DFT results

Co₃Ni₄Sn₄ (P3m1), Fe-on-Ni substitution (FeNi) (next to 4 Co, 1 Ni and 6 Sn), 6.25% Fe | DFT (r2SCAN) | density of states within about 0.4 eV of the Fermi energy 0.634 states/eV per atom | electron spin polarization in an energy window around E_F -37.99 % | total spin magnetic moment of the cell 18.83 Bohr magnetons | maximum local spin moment 2.999 Bohr magnetons
PbSnI6 (R3), sheet, 2 layers | PET-OMAD-S+D3(BJ) (machine-learned potential) | cleaving energy 0.4 J m-2
hexagonal Li₃P (P6₃/mmc), Ge-on-P substitution (GeP), under +2% of biaxial strain in the (0001) plane, 12.5% Ge | HSE06+D3(BJ) (remark: doubtful) | total spin magnetic moment of the cell 0.000 Bohr magnetons | maximum local spin moment 0.000 Bohr magnetons
NaZnSb, slab model of the (100) surface, about 11 Å thick, with K for the outermost Na | DFT (PBEsol) | ⟨d_NN⟩ 2.853 Å | thickness excluding van der Waals radii 9.727 Å | minimum distance d_min from a substitution site to any atom in the rest of the slab 3.493 Å
hexagonal La2O3 (P-3m1), Zr substituting for La, 1 in 12 | rVV10 (remark: doubtful: it includes the strain energy of another functional's geometry) | substitutional energy 2.1 eV
Cs₄SnTe₃S (R3m) | DFT (PBE) (remark: doubtful: it includes the strain energy of another functional's geometry) | ΔH_mix relative to Cs₄SnS₄ (P4̄3m) and Cs₄SnTe₄ (P4̄3m) 12.07 meV/atom
Ni₂CuInSb (P3m1), neutral In on the Sb site (InSb), 30-atom cell, from the pure elements | DFT (PBEsol) (remark: doubtful) | formation enthalpy 0.3 eV
Pd2Si (P-62m), (10-10) surface, 16.7 Å film | DFT-LDA | vacuum work function 5.0 eV [experiment: Pd2Si (P-62m): work function = 5.1 eV]